First-principles data

At the DFT-r2SCAN level, Ba2LaThO6 (P21/c) shows a saturation magnetization of 0.063 T and a spin polarization at the Fermi level of -100 %. According to DFT-r2SCAN, AgGa₃Al₃ (P1̄) has an Ag 4d PDOS per atom integrated over occupied states of 9.7, a normalized first moment of the occupied Ag 4d projected density of states about EF of -5.91 eV, a Ga 4s PDOS per atom integrated over occupied states of 1.2, a normalized first moment of the occupied Ga 4s projected density of states about EF of -5.59 eV, a Ga 4p PDOS per atom integrated over occupied states of 2.0 and a normalized first moment of the occupied Ga 4p projected density of states about EF of -4.49 eV. According to DFT-r2SCAN, Cr₄N (I4₁md) has a ΔHf of -0.17 eV per atom. According to DFT-r2SCAN, Sc₃NbNi₈ (R3m) has a Sc 3d PDOS per atom integrated over occupied states of 1.9, a normalized first moment of the occupied Sc 3d projected density of states about EF of -2.43 eV, a Nb 4d PDOS per atom integrated over occupied states of 4.4, a normalized first moment of the occupied Nb 4d projected density of states about EF of -2.67 eV, a Ni 3d PDOS per atom integrated over occupied states of 8.8 and a normalized first moment of the occupied Ni 3d projected density of states about EF of -2.25 eV.